Computed values

| compound | symmetry | system | theory | remark | initial-state In 3d binding-energy shift from the perfect crystal (one atom 1.4 Å from the defect's centre) [eV] | initial-state In 3d binding-energy shift from the perfect crystal (mean over 2 atoms 3.0 Å from the defect's centre) [eV] | initial-state In 3d binding-energy shift from the perfect crystal (mean over 2 atoms 3.4 Å from the defect's centre) [eV] | initial-state P 2p binding-energy shift from the perfect crystal (mean over 2 atoms 3.6 Å from the defect's centre) [eV] | initial-state In 3d binding-energy shift from the perfect crystal (one atom 4.1 Å from the defect's centre) [eV] | initial-state In 3d binding-energy shift from the perfect crystal (one atom 4.6 Å from the defect's centre) [eV] |
|---|---|---|---|---|---|---|---|---|---|---|
| cubic indium monophosphide | F-43m | (C_P + Se_P) complex, charge 0 | r²SCAN | such values missed their lab check, which had only other elements; one k-point can split like atoms by about 0.3 eV | 0.07 | -0.23 | 0.33 | -0.01 | -0.26 | 0.40 |